Calculated properties

Formula, Symmetry, Case, Functional, Remark, Magnetic moment per atom [Bohr magnetons per atom]
Zr4FeN2, "Cmcm, #63", spins alternating (001) planes, r2SCAN, -, 0.00
NpCo2, "Fd-3m, #227", +0.75% biaxial strain in the (001) plane, PBEsol, -, 0.00
Y3CoZn2, P4/mmm, -, optPBE-vdW, -, 0.07
Fe4CoPb2, "R-3m, #166", -, BEEF-vdW, -, 1.50
Ti4CoPd, "P4/mmm, #123", -, PBEsol, -, 0.06
Sr2Co3Sb4, "P-4m2, #115", -, r2SCAN, doubtful, 0.32
U2Co3Si, "P6_3/mmc, #194", +2.4% biaxial strain in the (0001) plane, r2SCAN, -, 0.43
Ba3Mn2O3S4, "P6_3, #173", -, r²SCAN+rVV10, -, 0.50